DFT (LDA) run on Hf-Rh-Pd-Ag compound HfRhPdAg (space group Pmmm) finished: calculated energy gap = 0.00 eV
DFT (LDA) run on In2GeTe (space group I-42d), +1.6% biaxial strain in the (001) plane finished: calculated energy gap = 0.00 eV
DFT-PBEsol run on Ti2Mo3WC3 (titanium molybdenum tungsten carbide) (space group P3m1) finished: calculated energy gap = 0.00 eV
DFT-r2SCAN run on CuScGeS4 (space group I-4) finished: calculated energy gap = 1.49 eV
sX-LDA run on Si3GeTe4I4 (space group P1), (010) biaxial strain, ε = -1.5% finished: calculated energy gap = 0.95 eV
DFT-HSE06 run on CdInAsS (space group R3m) finished: calculated energy gap = 0.85 eV
TASK run on Mg4GeSe2S3 (space group Cm) finished: calculated energy gap = 1.47 eV
DFT-HSE06 run on CsCuC2 (cesium copper carbide) (space group P4_2/mmc) finished: calculated energy gap = 2.86 eV